crystal & space group & method & lowest optical-branch frequency at the BZ center (negative for an imaginary mode) [cm⁻¹] \\
\hline
PtZnGe$_{2}$ & P$\bar{3}$m1 & PET-OMAD-S (machine-learned potential) & 53.55 \\